Simulation summary

AlP(111)A/CaF₂(111), lattice match 2 | r2SCAN+rVV10 | work of separation W_sep: 1.12 J m-2 | shortest distance across the interface: 1.89 Å | interface dipole: 1.56 eV
BaSrTi₂O₆(100) [perovskite (110)]/CuInSe₂(110) | r2SCAN+rVV10 | work of separation W_sep: 0.981 J m-2 | shortest distance across the interface: 2.00 Å | interface dipole: -1.65 eV
cubic C(111)/CuGaO₂(01-12) | r2SCAN+rVV10 | shortest distance across the interface: 1.42 Å
RbAu(110) on top of rhombohedral Al₂O₃(0001) | r2SCAN+rVV10 with HSE06 band edges | valence band discontinuity ΔE_v (positive if higher in the film): 3.67 eV | conduction band discontinuity ΔE_c (positive if higher in the film): -4.34 eV
AlWO₄(20-1)/CuInS₂(101) | r2SCAN+rVV10 | work of separation W_sep: 0.934 J m-2 | shortest distance across the interface: 2.23 Å | interface dipole: 0.704 eV
Cu(110)/Bi₁₂SiO₂₀(110) | r2SCAN+rVV10 | shortest distance across the interface: 1.92 Å | interface dipole: 0.543 eV
Fm-3m ThO2(110) on Fd-3m Si(100), fit 4 | r2SCAN+rVV10 | shortest distance across the interface: 1.73 Å | interface dipole: -3.33 eV
LiBaAlF₆ (space group P2₁/c, monoclinic) | r2SCAN | magnetic moment: 0.00 μB per atom
monolayer WSi₂N₄/In(101) | r2SCAN+rVV10 | rigid work of separation: 0.311 J m-2 | interfacial separation d_int: 3.54 Å | work function Φ of the contact: 3.93 eV | vacuum level with the sheet relative to that without it: -0.302 eV
SrZn₂As₂(10-11) contacted by Zr(10-10) | r2SCAN+rVV10 with HSE06 band edges (remark: this method failed a lab check: a barrier's change between two metals on one substrate) | electron barrier height: 0.238 eV | hole barrier height: 0.850 eV
NaCl(100)/LiF(100) | r2SCAN+rVV10 | work of separation W_sep: 0.221 J m-2 | shortest distance across the interface: 2.67 Å | interface dipole: 0.751 eV
rhombohedral Al₂O₃(0001)/SrCaSi(001) | r2SCAN+rVV10 | work of separation W_sep: 2.05 J m-2 | shortest distance across the interface: 2.34 Å | interface dipole: -0.910 eV
F-43m GaP(111)B on P-3m1 SrMg2As2(0001), fit 2 | r2SCAN+rVV10 | work of separation W_sep: 1.36 J m-2 | shortest distance across the interface: 2.50 Å | interface dipole: 1.77 eV
CuInO₂(01-12)/NbO₂(100) | r2SCAN+rVV10 | work of separation W_sep: 0.965 J m-2 | shortest distance across the interface: 1.95 Å | interface dipole: 0.327 eV
orthorhombic perovskite BaTiO₃(100)/CaF₂(111), lattice match 3 | r2SCAN+rVV10 | work of separation W_sep: 0.587 J m-2 | shortest distance across the interface: 2.02 Å | interface dipole: 0.670 eV
Hf₂Te(001)/Sr₃Ti₂O₇(001) | r2SCAN+rVV10 | shortest distance across the interface: 1.90 Å | interface dipole: 2.26 eV